Calculated properties

Q: What does PET-OMat-S (machine-learned potential) give for cubic HfIrCu4 (F-43m, no. 216)?
A: The longitudinal sound speed in the polycrystalline material is 4.599 km/s, the shear sound speed (polycrystalline) is 2.344 km/s and the ΘD (elastic) is 329.4 K.

Q: What does PBEsol give for monoclinic AlIn2Ga2As5 (Cm, no. 8)?
A: The longitudinal sound speed in the polycrystalline material is 4.609 km/s, the shear sound speed (polycrystalline) is 2.589 km/s and the ΘD (elastic) is 294.3 K.

Task: estimate the HISS result for MgCuAgSiSe4 (I-4).
Answer: longitudinal sound speed in the polycrystalline material 4.298 km/s, shear sound speed (polycrystalline) 2.131 km/s and ΘD (elastic) 248.6 K

Task: estimate the PET-OMat-S (machine-learned potential) result for cubic NbPtGa (F-43m, no. 216).
Answer: longitudinal sound speed in the polycrystalline material 4.688 km/s, shear sound speed (polycrystalline) 2.334 km/s and ΘD (elastic) 293.7 K

Q: What does rVV10 give for cubic Sr3CaCl8 (Pm-3m, no. 221)?
A: The longitudinal sound speed in the polycrystalline material is 4.482 km/s, the shear sound speed (polycrystalline) is 2.183 km/s and the ΘD (elastic) is 241.9 K.

Task: estimate the r2SCAN result for triclinic Sc4La3BiO12 (P1, no. 1).
Answer: longitudinal sound speed in the polycrystalline material 6.191 km/s, shear sound speed (polycrystalline) 3.485 km/s and ΘD (elastic) 485.5 K

Q: What does AM05 give for tetragonal Mg2CdHgSe4 (I-4, no. 82)?
A: The longitudinal sound speed in the polycrystalline material is 3.677 km/s, the shear sound speed (polycrystalline) is 1.654 km/s and the ΘD (elastic) is 183.9 K.

Q: What does PBEsol give for orthorhombic Pd6Pt2Ag (Immm, no. 71)?
A: The longitudinal sound speed in the polycrystalline material is 4.600 km/s, the shear sound speed (polycrystalline) is 2.165 km/s and the ΘD (elastic) is 295.3 K.

Task: estimate the PBEsol result for monoclinic BaSr2NiO4 (C2/c, no. 15).
Answer: longitudinal sound speed in the polycrystalline material 5.062 km/s, shear sound speed (polycrystalline) 2.771 km/s and ΘD (elastic) 364.9 K

Q: What does PBEsol give for monoclinic InAl2Ga4P4Sb3 (Cm, no. 8)?
A: The longitudinal sound speed in the polycrystalline material is 4.993 km/s, the shear sound speed (polycrystalline) is 2.837 km/s and the ΘD (elastic) is 324.8 K.

Q: What does EAM (force field) give for cubic Zr2WAu (Fm-3m, no. 225)?
A: The longitudinal sound speed in the polycrystalline material is 4.102 km/s, the shear sound speed (polycrystalline) is 1.514 km/s and the ΘD (elastic) is 186.5 K.

Q: What does PBEsol give for MgSeO4 (Pmn21)?
A: The longitudinal sound speed in the polycrystalline material is 5.641 km/s, the shear sound speed (polycrystalline) is 3.212 km/s and the ΘD (elastic) is 466.5 K.